Q: What does DFT-r2SCAN give for an O atom (bonded to 5 Zn; 3.33 Å from the defect) at interstitial H (charge +1; as a hydroxyl; nearest metals Zn at 2.4 Å, Zn at 2.5 Å, Zn at 2.5 Å, Zn at 2.6 Å and Zn at 2.6 Å) in amorphous Ga-Zn oxide (Ga:Zn = 1:5) (remark: such values missed their lab check; a learned potential made the glass)?
A: The ¹⁷O QCC (C_Q) is 3.55 MHz and the quadrupolar asymmetry is 0.52.

Q: What does optB86b-vdW on r2SCAN geometries give for vanadium diffusing by the vacancy mechanism in Mo3Si (Pm-3n, cubic) (on Mo's site, paired with a vacancy of Mo) (remark: not checked against measurements; activation energies built on it missed their lab check)?
A: The Em (3D) is 2.84 eV and the maximum saddle-point energy of the dopant-moving jumps, with the lowest dopant–vacancy pair as zero is 2.84 eV.

Q: What does r2SCAN+rVV10 give for the band of the S-H stretch of weakly hydrogen-bonded SH bonded to Ge (the higher in wavenumber of 2 such; one mode per cell) at the reacting site after the step S-H* + Hf(NMe2)4 → S-Hf(NMe2)3* + HNMe2 on (2×1)-reconstructed Ge(100) surface with each dimer capped by one SH and one H and all SH on the same side of the row (1.3 nm² cell) (remark: not checked against measurements; the product may have lower forms)?
A: The IR intensity per cell from the dynamic dipole normal to the surface is 0.0 km/mol.

Q: What does RPBE on r2SCAN geometries give for Be migration by the vacancy mechanism in MoP (P-6m2) (on Mo's site, paired with a vacancy of Mo) (remark: not checked against measurements; a structure wasn't relaxed in its final electronic state)?
A: The solute–vacancy binding enthalpy at 0 K (positive when the pair is bound) is 0.27 eV.